At the r2SCAN with semicore states level, a Zn atom (bonded to 4 O at 1.87 to 2.00 Å) in amorphous-phase InGaZnO₄ (pristine, quenched model 2) (remark: such values missed their lab check; a learned potential made the glass) shows a ⁶⁷Zn NMR quadrupolar coupling parameter C_Q of -23.2 MHz.
According to HSE06 on r2SCAN geometries, a Zn atom (bonded to 4 O; to 5 O without the defect; 3.81 Å from the defect) at interstitial H (charge -1; as a hydroxyl; nearest metals Zn at 2.5 Å, Zn at 2.6 Å, In at 2.7 Å, In at 2.8 Å and Zn at 2.9 Å) in amorphous multicomponent oxide with In, Ga and Zn cations in a mole ratio of 1:1:4 (remark: such values missed their lab check; a learned potential made the glass; it may ionize in a larger cell; metals trap two of the electrons, and in HSE06 such forms are almost never as stable as charge +1; the sign means little, as η is near 1) has a ⁶⁷Zn NMR quadrupolar coupling parameter C_Q of -15.3 MHz.